Crystal, System, Theory, Remark, Result
oxidation by aqueous ClO⁻ of the Si-Si back bond of SiH-Si at a corner of an H-capped Si10 cluster ((111) model), "3 further explicit waters, etchant at 1 mol/L, multistep oxidation", ωB97M-V/SMD//B3LYP-D4, "this method missed its lab check; the change with temperature is unreliable; only the oxidant's O transfer was searched, and its Cl transfer may be much faster", "effective activation Gibbs energy at 80 °C (maximum rise above the lowest preceding minimum, reactants included) 71.4 kJ mol⁻¹; log10 of the Eyring rate constant per bond (s⁻¹) at 80 °C and 1 M etchant 2.3"
aqueous Al-N scission with F⁻ as the etching species (AlF2(H2O)-NHAl(OH)2(H2O) cluster for AlN), "3 further explicit waters, etchant at 1 mol/L, a path on which the metal first binds the new group", ωB97M-V/SMD//B3LYP-D4, "this method missed its lab check; the change with temperature is unreliable; the metal has fewer neighbors than in many solids, so may react far more easily than its film; the metal may hold too few waters; ωB97M-V's barriers on metals are below measured ones; forms with a further bridge, which can be much lower, were left out", "effective activation Gibbs energy at 80 °C (maximum rise above the lowest preceding minimum, reactants included) 49.3 kJ mol⁻¹; log10 of the Eyring rate constant per bond (s⁻¹) at 80 °C and 1 M etchant 5.6"
the aqueous cleavage of the Si-Si bond of Si(SiH3)3-SiH3 (a cluster model of silicon) by HF2⁻ with NH4⁺, "3 further explicit waters, etchant at 1 mol/L, its parts already together, direct path with no adduct", ωB97M-V/SMD//B3LYP-D4, this method missed its lab check; the change with temperature is unreliable, "effective activation Gibbs energy at 80 °C (maximum rise above the lowest preceding minimum, reactants included) 145.3 kJ mol⁻¹; decadic logarithm of the Eyring–Polanyi rate per bond in s⁻¹ at 80 °C with the pre-formed etchant complex at 1 mol dm⁻³ -8.6"
"Si-Br cleavage in Si(SiH3)3-Br by F⁻ (halogen-etched Si cluster model, aqueous)", "3 further explicit waters, etchant at 1 mol/L, associative path", ωB97M-V/SMD//B3LYP-D4, "this method missed its lab check; the change with temperature is unreliable; rough, as its top isn't a saddle", "effective activation Gibbs energy at 80 °C (maximum rise above the lowest preceding minimum, reactants included) 45.9 kJ mol⁻¹; log10 of the Eyring rate constant per bond (s⁻¹) at 80 °C and 1 M etchant 6.1"